DFT results

DFT (LDA) gives the nonpolar orthorhombic Pbcn polymorph of HfO2 at cation fractions of 12.5% In and 12.5% Ta (stress-free, one quasi-random Hf24In4Ta4O64 cell) (remark: not checked against measurements) an energy relative to the polar o-phase (Pca2_1) of 78.3 meV per formula unit.
r2SCAN+rVV10 gives a freestanding HfO2 membrane with (011) faces and 8 cation layers, derived from the polar oIII polymorph (Pca2_1) (polar axis c, with 1 × (F⁻ added on the positive face and H⁺ added on the negative face) per 37 Å² cell) (remark: not checked against measurements; sensitive to the arrangement of H; the k-mesh can miss a band edge) an ionisation energy of the positively polarised face of 8.22 eV, an ionization energy of the negative polar surface of 5.66 eV, a χ (P⁺ surface) of 4.12 eV, a χ (P⁻ surface) of 1.57 eV and a theoretical energy gap (counting any surface states) of 4.09 eV.
ωB97M-V//ωB97X-D3(BJ) gives formation of the Cl⁺ fragment ion from gaseous TaCl4(O2CH)⁺ by neutral loss of TaCl3(O2CH) (remark: not checked against measurements) a dissociation energy (T = 0 K) of 6.49 eV.
optB86b-vdW gives a parallel bilayer of GaSe-type AlS on H-MoTe2 sliding from AbA BccB to AbA CaaC stacking (sites lettered from the bottom, anions in capitals, strained to a common lattice) (remark: not checked against measurements; sensitive to the choice of valence shells) an interlayer binding energy (in AbA BccB stacking) of 21.53 meV/Å², a sliding barrier (out of AbA BccB stacking) of 18.45 meV per unit cell, a sliding barrier per area (out of AbA BccB stacking) of 1.700 meV/Å², a sliding barrier (out of AbA CaaC stacking) of 9.36 meV per unit cell and a peak interlayer shear stress (out of AbA BccB stacking) of 384 MPa.
ωB97M(2)//PBE0-D3(BJ) gives the gas-phase reaction SiMe3(OiPr) → SiMe2(OiPr) + Me a reaction enthalpy for bond cleavage at 298 K of 396.1 kJ/mol.
ωB97M-V/SMD//B3LYP-D4 predicts that the second intermediate in the aqueous cleavage of the In-N bond of In(OH)2(H2O)-NHIn(OH)2(H2O) (a cluster model of InN) by HF2⁻ (3 further explicit waters, etchant at 1 mol/L, a path on which the metal first binds the new group; at this point: with the bond whole and a new group other than water on the metal) has an In-N WBO (bond to leaving group) of 0.43, an IAO net charge q(In) of the central atom of 1.56 e and a charge of the departing N atom in the intrinsic atomic orbital basis of -1.00 e.
scalar-relativistic r2SCAN predicts that an isolated neutral C–Kr atom pair (lowest electronic state found, head-on collision, by centre-of-mass energy) (remark: not checked against measurements) has a r_min(E = 1000 eV) of 0.3861 Å and a r_min(E = 3000 eV) of 0.2378 Å.
rev-vdW-DF2 gives the reaction SiN(C(CH3)(NCH(CH3)2))(CH(CH3)2)* → iPr-amd* + Si* on Cu(111) (iPr-amd: N,N'-diisopropylacetamidinate) (remark: not checked against measurements) a reaction energy at infinite separation of the adsorbed species of 0.70 eV.
vdW-DF2 gives Hf(NEt2)4 adsorbed on bare W(110) (coverage 0.67 per nm², intact) (remark: the same calculation in r2SCAN+rVV10 missed its lab check) an adsorption energy E_ads (negative = exothermic) of -0.72 eV.
rev-vdW-DF2 gives a stack of α-In2Se3-type In2S3 (fourfold side up), α-In2Se3-type In2S3 (fourfold side down) and α-In2Se3-type In2S3 (fourfold side down) (bottom to top) in AcBbA BcCaB CaAbC stacking (sites lettered from the bottom, anions in capitals) (remark: not checked against measurements; rough, as the gap is nearly or fully closed) a Δz between the facing atomic planes of layers 1 and 2 (bottom layer = 1) of 2.956 Å and a Δz between the facing atomic planes of layers 2 and 3 (bottom layer = 1) of 2.873 Å.
DFT-r2SCAN predicts that V_O near the Al2O3/Al0.25Ga0.75N(0001) interface (1.1 Å into the amorphous Al2O3 from interface 2, the N face, (000-1), of Al0.25Ga0.75N against Al2O3, at a site bonded to 3 Al) (remark: one site in one model; the defect moves or rebonds away from this site; not converged with the cell's size; the same calculation in HSE06 missed its lab check) has a U_eff (q = -1) of 0.40 eV.
PBEsol + Boltzmann transport gives Ti2SnC MAX phase (remark: the same calculation in r2SCAN missed its lab check) an electron-phonon resistivity at 373 K along [100] of 14.2 μΩ-cm, a phonon-limited electrical resistivity along c at 373 K of 32.6 μΩ-cm and a direction-averaged phonon-limited resistivity at 373 K of 17.5 μΩ-cm.
DFT-r2SCAN gives an O atom (bonded to 2 Ga and 1 Zn; 3.61 Å from the defect) at an O vacancy (charge 0; the missing O was bonded to 1 In, 1 Ga and 1 Zn; nearest metals Zn at 1.6 Å, Ga at 1.8 Å, In at 2.5 Å, Zn at 2.6 Å and In at 3.1 Å) in amorphous InGaZnO4 of low density (5.24 g/cm³) (remark: such values missed their lab check; a learned potential made the glass) a ¹⁷O quadrupole coupling constant (C_Q) of 4.81 MHz and an EFG tensor asymmetry of 0.52.
rev-vdW-DF2 gives IrF4 adsorbed on Si-terminated IrSi(011) (axes b < a < c) (remark: some starts fell apart, so it may be short-lived) a change in zero-point energy upon adsorption of 0.01 eV, a net Bader charge of the adsorbate of -1.75 e, a ΔWF on adsorption, 1.57 nm² per adsorbate of 0.36 eV and a maximum harmonic vibrational wavenumber of the adsorbate of 558 1/cm.
r2SCAN on HSE06 geometries predicts that the V_Si-Ge_Si complex in diamond cubic Si (charge -1, spin 3/2, about C3v symmetry, nucleus: Si with 4 Si at 2.36 to 2.37 Å, 6.54 Å from the atom with the most spin, mean of 3 alike) (remark: the ground state is unsure; the isotropic part lacks core polarization) has a ²⁹Si isotropic hyperfine coupling constant of -7.07 MHz and an anisotropic part b of the silicon-29 hyperfine interaction (where A∥ = a + 2b) of -1.24 MHz.
ωB97M-V//ωB97X-D3(BJ) gives gaseous AlH3(OMe2) (name: (dimethyl ether)trihydridoaluminium) (remark: not checked against measurements) a vertical ionisation energy (VIE) of 9.93 eV and an adiabatic ionization energy of 8.70 eV.